Simulation summary

Q: What does DFT (r2SCAN) give for Al6Se3S2 (R-3m)?
A: The crystallographic density Dx is 3.217 g/cm3, the average distance from each atom to its closest neighbor is 2.562 Å, the cell parameter a is 3.530 Å, the unit cell dimension c is 66.41 Å and the average distance from the Al site to the atoms in its nearest-neighbour shell is 2.833 Å.

Q: What does DFT (r2SCAN) give for SnPt2SeS2 (C2/m, No. 12)?
A: The crystallographic density Dx is 8.536 g/cm3, the average distance from each atom to its closest neighbor is 2.454 Å, the cell parameter a is 13.67 Å, the unit-cell parameter b is 7.078 Å, the unit cell dimension c is 5.272 Å and the angle β between the conventional lattice vectors a and c is 95.83 degrees.

Q: What does DFT (PBEsol) give for LiNaTa2O6 (Amm2, No. 38)?
A: The crystallographic density Dx is 6.588 g/cm3, the average distance from each atom to its closest neighbor is 1.983 Å, the cell parameter a is 7.848 Å, the unit-cell parameter b is 5.537 Å, the unit cell dimension c is 5.660 Å and the average distance from the Li site to its 12 nearest neighbors is 2.768 Å.

Task: estimate the DFT (r2SCAN) result for SrPtPb (P213).
Answer: crystallographic density Dx 9.024 g/cm3, average distance from each atom to its closest neighbor 2.849 Å, cell parameter a 7.118 Å and average distance from the Pb site to its 3 nearest neighbors 2.692 Å

Task: estimate the DFT (r2SCAN) result for Ta3Ni (Pm-3n, No. 223).
Answer: crystallographic density Dx 15.32 g/cm3, average distance from each atom to its closest neighbor 2.610 Å, cell parameter a 5.070 Å and average distance from the Ni site to its 12 nearest neighbors 2.834 Å

Task: estimate the DFT (r2SCAN) result for B5Al3PSb7 (Pmm2, No. 25).
Answer: crystallographic density Dx 4.989 g/cm3, average distance from each atom to its closest neighbor 2.309 Å, cell parameter a 3.871 Å, unit-cell parameter b 7.810 Å, unit cell dimension c 11.21 Å and average distance from the B site to its 4 nearest neighbors 2.314 Å

Task: estimate the DFT (r2SCAN) result for MgCdScN (P2_1/m, No. 11) (ordered Pm structure with 56% unlike-atom pairs).
Answer: crystallographic density Dx 4.595 g/cm3 and average distance from each atom to its closest neighbor 2.361 Å

Task: estimate the DFT (r2SCAN) result for CaAu4Hg2 (I4/mmm).
Answer: crystallographic density Dx 13.90 g/cm3, average distance from each atom to its closest neighbor 2.848 Å, cell parameter a 7.259 Å, unit cell dimension c 5.572 Å and average distance from the Hg site to its 10 nearest neighbors 2.940 Å

Task: estimate the r2SCAN+rVV10 result for Ga2AlN2As (P63mc).
Answer: crystallographic density Dx 4.880 g/cm3, average distance from each atom to its closest neighbor 2.000 Å, cell parameter a 3.080 Å, unit cell dimension c 22.31 Å and average distance from the As site to the atoms in its nearest-neighbour shell 2.474 Å

Q: What does DFT (r2SCAN) give for Nb2V2Si4As3P (I4mm, No. 107)?
A: The crystallographic density Dx is 6.055 g/cm3, the average distance from each atom to its closest neighbor is 2.547 Å, the cell parameter a is 4.851 Å, the unit cell dimension c is 15.29 Å and the average distance from the Nb site to its 9 nearest neighbors is 2.676 Å.

Task: estimate the DFT (r2SCAN) result for Hf5Pt4Au (P4/mmm, No. 123).
Answer: crystallographic density Dx 16.83 g/cm3, average distance from each atom to its closest neighbor 2.863 Å, cell parameter a 3.352 Å, unit cell dimension c 16.42 Å and average distance from the Hf site to its 12 nearest neighbors 3.024 Å

Q: What does DFT (r2SCAN) give for AuMnZrS4 (Imma, No. 74)?
A: The crystallographic density Dx is 5.428 g/cm3, the average distance from each atom to its closest neighbor is 2.439 Å, the cell parameter a is 7.461 Å and the unit-cell parameter b is 7.577 Å.

Task: estimate the DFT (r2SCAN) result for BaPtCdGa2 (I-4m2, No. 119).
Answer: crystallographic density Dx 8.406 g/cm3, average distance from each atom to its closest neighbor 2.829 Å, cell parameter a 4.602 Å, unit cell dimension c 10.90 Å and average distance from the Cd site to its 4 nearest neighbors 2.649 Å

Q: What does DFT (r2SCAN) give for Ge3InO (Cmcm, No. 63)?
A: The crystallographic density Dx is 6.176 g/cm3, the average distance from each atom to its closest neighbor is 2.415 Å, the cell parameter a is 2.864 Å, the unit-cell parameter b is 11.94 Å, the unit cell dimension c is 10.97 Å and the average distance from the Ge site to its 2 nearest neighbors is 2.362 Å.

Task: estimate the DFT (r2SCAN) result for K2SrPbSi2O7 (P3).
Answer: crystallographic density Dx 4.126 g/cm3, average distance from each atom to its closest neighbor 1.892 Å, cell parameter a 5.673 Å, unit cell dimension c 7.814 Å and average distance from the Si site to its 4 nearest neighbors 1.640 Å

Q: What does DFT (PBEsol) give for Pb3Sn2CdS6 (C2/m, No. 12)?
A: The crystallographic density Dx is 6.701 g/cm3, the average distance from each atom to its closest neighbor is 2.808 Å, the cell parameter a is 17.77 Å, the unit-cell parameter b is 4.089 Å, the unit cell dimension c is 8.178 Å and the angle β between the conventional lattice vectors a and c is 103.9 degrees.

Q: What does DFT (r2SCAN) give for Ni6SiGe (P4/mmm, No. 123) (ordered P4/mmm structure with 67% unlike-atom pairs)?
A: The crystallographic density Dx is 8.766 g/cm3 and the average distance from each atom to its closest neighbor is 2.452 Å.

Task: estimate the DFT (r2SCAN) result for SrCo2O3 (Cmmm, No. 65).
Answer: crystallographic density Dx 5.377 g/cm3, average distance from each atom to its closest neighbor 1.985 Å, cell parameter a 3.852 Å, unit-cell parameter b 11.39 Å, unit cell dimension c 3.568 Å and average distance from the Co site to its 4 nearest neighbors 1.895 Å

Q: What does DFT (PBEsol) give for Hf6Al2C (Fm-3m, No. 225)?
A: The crystallographic density Dx is 11.26 g/cm3, the average distance from each atom to its closest neighbor is 2.422 Å, the cell parameter a is 8.754 Å and the average distance from the Hf site to the atoms in its nearest-neighbour shell is 2.230 Å.

Task: estimate the HSE06+D3 result for neon (Ne) (Im-3m, No. 229) (remark: doubtful: two programs disagree under rVV10).
Answer: crystallographic density Dx 1.850 g/cm3, average distance from each atom to its closest neighbor 2.865 Å, cell parameter a 3.309 Å and average distance from the Ne site to its 8 nearest neighbors 2.865 Å
In the lab, Ne (solid, Fm-3m) shows a density of 1.51 g/cm³ (solid).

Q: What does DFT (r2SCAN) give for BaZnCdGa2 (Imm2)?
A: The crystallographic density Dx is 6.412 g/cm3, the average distance from each atom to its closest neighbor is 2.835 Å, the cell parameter a is 4.528 Å, the unit-cell parameter b is 4.607 Å, the unit cell dimension c is 11.29 Å and the average distance from the Cd site to its 4 nearest neighbors is 2.739 Å.

Task: estimate the hybrid DFT (HSE06) result for Pb4GeSe3Te2 (R-3m).
Answer: crystallographic density Dx 7.769 g/cm3, average distance from each atom to its closest neighbor 3.060 Å, cell parameter a 4.375 Å, unit cell dimension c 53.91 Å and average distance from the Ge site to its 6 nearest neighbors 2.917 Å

Q: What does DFT (PBEsol) give for Mn2Pd3Al (P4mm, No. 99) (magnetic moments reversed on every other (101) plane)?
A: The crystallographic density Dx is 8.959 g/cm3 and the average distance from each atom to its closest neighbor is 2.602 Å.

Task: estimate the DFT (PBEsol) result for CsRbMg2SbP (P-3m1, No. 164).
Answer: crystallographic density Dx 3.371 g/cm3, average distance from each atom to its closest neighbor 3.053 Å, cell parameter a 4.621 Å, unit cell dimension c 22.36 Å and average distance from the Mg site to its 3 nearest neighbors 2.668 Å

Task: estimate the DFT (PBEsol) result for CaRhFeP2 (I-4m2, No. 119).
Answer: crystallographic density Dx 5.935 g/cm3, average distance from each atom to its closest neighbor 2.429 Å, cell parameter a 3.885 Å, unit cell dimension c 9.666 Å and average distance from the Rh site to its 4 nearest neighbors 2.285 Å

Task: estimate the DFT (r2SCAN) result for YSc2InC (P4/mmm).
Answer: crystallographic density Dx 4.947 g/cm3, average distance from each atom to its closest neighbor 2.514 Å, cell parameter a 4.595 Å, unit cell dimension c 4.860 Å and average distance from the C site to its 6 nearest neighbors 2.341 Å

Q: What does rVV10 give for V2ReS4Se2 (P3m1)?
A: The crystallographic density Dx is 5.589 g/cm3, the average distance from each atom to its closest neighbor is 2.443 Å, the cell parameter a is 3.231 Å, the unit cell dimension c is 18.87 Å and the average distance from the V site to its 6 nearest neighbors is 2.384 Å.

Q: What does DFT (r2SCAN) give for Zr5B4 (R-3m)?
A: The crystallographic density Dx is 5.722 g/cm3, the average distance from each atom to its closest neighbor is 2.410 Å, the cell parameter a is 3.488 Å, the unit cell dimension c is 41.26 Å and the average distance from the B site to its 6 nearest neighbors is 2.443 Å.

Task: estimate the DFT (PBEsol) result for Zr3Cr2C2N3 (R3m, No. 160).
Answer: crystallographic density Dx 6.850 g/cm3, average distance from each atom to its closest neighbor 2.168 Å, cell parameter a 3.160 Å, unit cell dimension c 37.31 Å and average distance from the Zr site to its 6 nearest neighbors 2.273 Å

Q: What does DFT (r2SCAN) give for ZrNbAl6 (Amm2)?
A: The crystallographic density Dx is 4.391 g/cm3, the average distance from each atom to its closest neighbor is 2.809 Å, the cell parameter a is 8.047 Å, the unit-cell parameter b is 5.696 Å, the unit cell dimension c is 17.13 Å and the average distance from the Al site to its 12 nearest neighbors is 2.849 Å.

Q: What does DFT (r2SCAN) give for MgTaCu4 (F-43m) (+0.75% biaxial strain in the (001) plane)?
A: The crystallographic density Dx is 9.301 g/cm3, the average distance from each atom to its closest neighbor is 2.567 Å, the shortest Ta–X distance (X in the first shell) is 2.840 Å, the distance from tantalum to the furthest atom in its first coordination sphere is 2.987 Å and the lattice strain Δd/d0 of the (001) planes is -0.759 %.

Task: estimate the DFT (PBEsol) result for ScMn2 (Fd-3m).
Answer: crystallographic density Dx 6.402 g/cm3, average distance from each atom to its closest neighbor 2.561 Å, cell parameter a 6.849 Å and average distance from the Sc site to its 16 nearest neighbors 2.871 Å